crystal & symmetry & case & theory & remark & result \\
\hline
amorphous In-Zn oxide (In:Zn = 1:3) & - & O atom (bonded to 1 In and 3 Zn at 1.93 to 2.16 Å), defect-free, quenched sample 2 & LAK on r2SCAN geometries & such values missed their lab check; a learned potential made the glass & oxygen-17 quadrupolar coupling C_Q -1.70 MHz \\
reaction Ru(acac)2(CO)2* → Ru(CH3C(O)CHC(CH2)O)(acac)(CO)2* + H* on Ru(0001) precovered with 7.5 H per nm² & - & 1.59 nm² cell, acac: acetylacetonate & harmonic transition-state theory on r2SCAN+rVV10//rev-vdW-DF2 & the same calculation in rev-vdW-DF2 missed its lab check on clean surfaces' barriers; may be too fast, as any rise to the separated fragments isn't counted & log10(kf/s⁻¹) at 200 °C 13.0; log10(kf/s⁻¹) at 300 °C 13.1; log10(kf/s⁻¹) at 400 °C 13.1 \\
Si(100)-(2×1), with one F on each dimer atom & - & etch step (*Ge)2(*GeF)SiF + F2(g) → (*Ge)2SiF2 + *GeF2 (F2 breaking the Si-Ge dimer bond; Ge in place of three of the site's Si neighbours), 1.18 nm² cell & ωB97M-V//r2SCAN+rVV10 & not checked against measurements & energy of reaction, separated reactants to product -7.75 eV \\
amorphous SiO2 with 4.1 OH per nm² & - & reaction O-H* + SiMe2(C2H4CF3)(NMe2) → O-SiMe2(C2H4CF3)* + HNMe2 (SiMe2(C2H4CF3)(NMe2) = (dimethylamino)dimethyl(3,3,3-trifluoropropyl)silane), 1.45 nm² cell & optB88-vdW//r2SCAN+rVV10 & r2SCAN+rVV10 missed its lab check on barriers; one patch of a glass that a learned potential made; the saddle may be that of another motion; the slab has a lower form & activation barrier from the adsorbed state 0.58 eV; ETS relative to the separated reactants -0.81 eV \\
Ce-substituted Pca2₁ ZrO2, 6.25% of cation sites & - & (001) film at -1% biaxial strain, one quasi-random Zr30Ce2O64 cell, lowest unconstrained path found for polarization reversal in 32 formula units & DFT-r2SCAN & not checked against measurements & switching barrier Eb 31.5 meV per formula unit \\
gas-phase dissociative ionization e⁻ + TiMeF3 → TiF3⁺ + CH3 + 2 e⁻ & - & - & B2GP-PLYP-D3(BJ)//ωB97X-D3(BJ) & not checked against measurements & thermochemical reaction threshold ΔE(0 K) 11.78 eV \\
LuNi4B & P6/mmm, no. 191 & r2SCAN structure & LAK & - & product of bulk resistivity and electron mean free path for current along a, with constant mean free path 22.3 ×10⁻¹⁶ Ω m²; ρ₀λ product along c (constant mean free path approximation) 8.92 ×10⁻¹⁶ Ω m²; resistivity times electron mean free path (same λ for all states, from the directional mean of the conductivity) 14.9 ×10⁻¹⁶ Ω m² \\
lone N atom on a single substrate-free layer of pristine 2D h-BN & - & where it lands & rev-vdW-DF2 on r2SCAN+rVV10 geometries & - & M_tot (spin) 1 μ_B \\
HfZrO4 & P2_1, no. 4 & antimony incorporated on the hafnium sublattice, an ordered alloy & DFT-r2SCAN & - & QTAIM charge of the Sb atom with the defect in the +1 charge state 3.05 e; QTAIM charge of the Sb atom with the defect in the -1 charge state 2.08 e \\
hexagonal La2O3 & P-3m1 & Al on La's site next to F on O's site, in its lowest form at each charge & DFT-r2SCAN & the supercell may bias an open shell's anisotropy; unreliable, as a carrier is only weakly bound; not checked against measurements & lowest principal value of the force dipole tensor at defect charge q = 0 (positive when it dilates the crystal) -8.4 eV; middle principal value of the elastic dipole tensor Pij at q = 0 (positive = expands the crystal) -6.3 eV; highest principal component of the elastic dipole tensor, P_max (charge state 0, positive for expansion of the host) 1.2 eV \\
product complex for the gas-phase ligand-exchange reaction NbCl5 + AlI3 → NbCl4I + AlClI2 & - & singlet & r2SCAN-D4//ωB97X-D3(BJ) & not checked against measurements & H_rel (298 K, separated reactants as zero) -83.4 kJ mol⁻¹ \\
Cu2O(100) with 5.6 bridging OH per 100 Å² (model for the native oxide on copper) & - & reaction H2 → H* + H*, 1.43 nm² cell & HSE06-D3(BJ)//r2SCAN+rVV10 & r2SCAN+rVV10 missed its lab check on barriers; a higher saddle may lie on the way; a lower path may exist & activation barrier from the adsorbed state 1.58 eV; ETS relative to the separated reactants 1.48 eV \\
bare bixbyite Y2O3(111) & - & ligand transfer O* + SOCl2 → O-SOCl* + Cl*, which hands Cl to a top Y atom (originally bonded to 5 O), 1.94 nm² cell & transition-state theory on r2SCAN+rVV10 & not checked against measurements; a lower path may exist & base-10 logarithm of the forward rate constant in s⁻¹ at 150 °C, with the adsorbed state as the initial state 6.1; base-10 logarithm of the forward rate constant in s⁻¹ at 250 °C, with the adsorbed state as the initial state 7.3; base-10 logarithm of the forward rate constant in s⁻¹ at 350 °C, with the adsorbed state as the initial state 8.1 \\
Co(CH2CHCH2)(CO)3 on Al/Co-terminated CoAl(110) & - & - & rev-vdW-DF2 & - & maximum C-H bond length within the adsorbate 1.17 angstrom; maximum C-O bond length within the adsorbate 1.16 angstrom \\
a-InGaZnO4 (low density, 4.75 g/cc) & - & O atom (bonded to 1 In and 2 Ga; 2.92 Å from the defect) at interstitial H (charge -1; as H on metal; nearest metals Zn at 1.7 Å, In at 2.1 Å, Zn at 2.9 Å, In at 2.9 Å and Ga at 3.3 Å) & DFT-r2SCAN & such values missed their lab check; a learned potential made the glass; usually not the lowest form at this charge & oxygen-17 quadrupolar coupling C_Q 5.24 MHz; electric field gradient asymmetry parameter 0.45 \\
interstitial O in amorphous In-Ga-O with an In/Ga atomic ratio of 1/5 & - & at a site where it rests at charge 0 as a peroxide ion, with O bonded to Ga at 1.91 Å, Ga at 2.07 Å, and O bonded to Ga at 1.98 Å, Ga at 2.29 Å, Fermi level at the conduction band minimum, against ½O2 & DD-PBE0 & a learned potential made the glass; not checked against measurements, and a related check on crystals missed; one site in one model & defect formation energy E^f[X^q] for q = 0 1.23 eV; defect formation energy E^f[X^q] for q = -2 -2.02 eV \\